H/Si(100)-(2×1) at one H per dimer atom, reaction Si-H* + Si3H8 → Si-SiH2(SiH3)* + SiH4, 1.18 nm² cell, gas at 10 Pa by transition-state theory on r2SCAN+rVV10 (remark: this method missed its lab check on sticking probabilities; with estimated vibrations) -> log10 of the net turnover frequency in s⁻¹ at 150 °C, neglecting competing reactions -22.6, log10 of the net turnover frequency in s⁻¹ at 250 °C, neglecting competing reactions -18.5, log10 of the net turnover frequency in s⁻¹ at 350 °C, neglecting competing reactions -15.6, log10 of the net turnover frequency in s⁻¹ at 450 °C, neglecting competing reactions -13.6
amorphous Si$_{3}$N$_{4}$ with 4.3×10¹⁴ cm⁻² NH$_{2}$ and 4.3×10¹⁴ cm⁻² NH, reaction N-H* + Ru(tmm)(CO)3 → N-Ru(CO)3(tmm·H)* (Ru(tmm)(CO)3 = tricarbonyl(trimethylenemethane)ruthenium) at a full inhibitor layer of benzoic acid (bound by PhCOOH + NH2* → C7H5O2* + NH3; 4.3 per nm²), less one molecule per cell,, 1.16 nm² cell, gas at 10 Pa by transition-state theory on HSE06-D3(BJ)//r2SCAN+rVV10 (remark: not checked against measurements; from a constrained structure, not a true saddle; its edge-sharing tetrahedra may be unusually reactive; one patch of a glass that a learned potential made; the product can fall back, so it assumes a further step that takes 1 s; the slab has a lower form; the true top may be higher; with estimated vibrations) -> log10 of the net turnover frequency in s⁻¹ at 150 °C, neglecting competing reactions -36.6, log10 of the net turnover frequency in s⁻¹ at 250 °C, neglecting competing reactions -32.2, log10 of the net turnover frequency in s⁻¹ at 350 °C, neglecting competing reactions -29.2
amorphous Al2O3 with 7.2 OH per nm², reaction O-H* + MoCl5 → O-MoCl4* + HCl at a full inhibitor layer of (dimethylamino)trimethylsilane (bound by SiMe3(NMe2) + H* → SiC3H9* + C2H7N; 2.7 per nm²), less one molecule per cell,, 1.11 nm² cell, gas at 10 Pa by transition-state theory on r2SCAN+rVV10 (remark: not checked against measurements; one patch of a glass that a learned potential made; the slab has a lower form; with estimated vibrations) -> log10 of the net turnover frequency in s⁻¹ at 250 °C, neglecting competing reactions 4.1, log10 of the net turnover frequency in s⁻¹ at 400 °C, neglecting competing reactions 4.1, log10 of the net turnover frequency in s⁻¹ at 550 °C, neglecting competing reactions 4.0
amorphous SiO2 with 4.1 OH per nm², reaction AlMe3 → AlC2H6* + CH3* (AlMe3 = trimethylaluminium), 1.45 nm² cell, gas at 10 Pa by transition-state theory on rev-vdW-DF2//r2SCAN+rVV10 (remark: this method missed its lab check on sticking probabilities; one patch of a glass that a learned potential made; the slab has a lower form; with estimated vibrations) -> log10 of the net turnover frequency in s⁻¹ at 150 °C, neglecting competing reactions -22.3, log10 of the net turnover frequency in s⁻¹ at 250 °C, neglecting competing reactions -18.2, log10 of the net turnover frequency in s⁻¹ at 350 °C, neglecting competing reactions -15.5, log10 of the net turnover frequency in s⁻¹ at 450 °C, neglecting competing reactions -13.4